r2SCAN+rVV10 predicts that BiSbTe3 (R3m) has a layer exfoliation energy of 19.4 meV Å⁻², an E_exf of 63 meV atom⁻¹ and a vacuum level shift ΔE_vac across the layer of 0.07 eV. r2SCAN+rVV10 gives VS2 (vanadium(IV) sulfide) (P63/mmc) (layer: kind 2 of 2) a layer exfoliation energy of 22.1 meV Å⁻², an E_exf of 65 meV atom⁻¹, a monolayer ionization energy of 6.30 eV and a monolayer EA of 5.82 eV. r2SCAN+rVV10 gives PuIBr (C2/m) a layer exfoliation energy of 13.6 meV Å⁻², an E_exf of 66 meV atom⁻¹, a Fermi-level DOS of the isolated layer of 0.65 per eV per atom and a monolayer WF of 4.00 eV. r2SCAN+rVV10 predicts that MnTeS (P3m1) has a layer exfoliation energy of 25.7 meV Å⁻², an E_exf of 97 meV atom⁻¹, a Fermi-level DOS of the isolated layer of 0.28 per eV per atom, a vacuum level shift ΔE_vac across the layer of 1.27 eV and a single-layer total magnetization of 3.18 μB per formula unit. r2SCAN+U+rVV10 gives F8Ge2Mo (P-1) a layer exfoliation energy of 16.9 meV Å⁻², an E_exf of 51 meV atom⁻¹, a monolayer ionization energy of 6.83 eV and a monolayer EA of 4.74 eV. r2SCAN+rVV10 gives ClH2O2Tm (Pnma) (remark: 4f levels left out) a layer exfoliation energy of 50.8 meV Å⁻², an E_exf of 91 meV atom⁻¹, a monolayer ionization energy of 7.59 eV, a monolayer EA of 2.60 eV and a layer thickness between outermost atomic planes of 5.27 Å. r2SCAN+rVV10 predicts that I2Pu2Te (R-3m) has a layer exfoliation energy of 14.2 meV Å⁻², an E_exf of 47 meV atom⁻¹, a Fermi-level DOS of the isolated layer of 0.44 per eV per atom, a monolayer WF of 3.95 eV and a single-layer total magnetization of 11.94 μB per formula unit. r2SCAN+rVV10 gives LiC3O3N3H3Cl (R3m) a layer exfoliation energy of 51.7 meV Å⁻², an E_exf of 190 meV atom⁻¹, a vacuum level shift ΔE_vac across the layer of 3.95 eV and a layer thickness between outermost atomic planes of 2.77 Å. r2SCAN+rVV10 gives Cd(H2PO2)2 (cadmium phosphinate) (C2/c) a layer exfoliation energy of 14.2 meV Å⁻², an E_exf of 23 meV atom⁻¹, a monolayer ionization energy of 6.37 eV and a monolayer EA of 1.11 eV. r2SCAN+rVV10 predicts that MnS2 (manganese disulphide) (P21/m) has a layer exfoliation energy of 19.1 meV Å⁻², an E_exf of 61 meV atom⁻¹, an E_exf (lower-energy stacking) of 19.5 meV Å⁻², a monolayer ionization energy of 5.95 eV and a monolayer EA of 5.32 eV. r2SCAN+rVV10 predicts that AgPSe4 (C2/c) has a layer exfoliation energy of 13.8 meV Å⁻², an E_exf of 43 meV atom⁻¹, an E_exf (lower-energy stacking) of 15.3 meV Å⁻², a monolayer ionization energy of 5.80 eV and a monolayer EA of 4.81 eV. r2SCAN+rVV10 gives the bismuth mercury oxide Bi2HgO4 (C2/m) a layer exfoliation energy of 37.9 meV Å⁻², an E_exf of 120 meV atom⁻¹ and a monolayer ionization energy of 5.50 eV.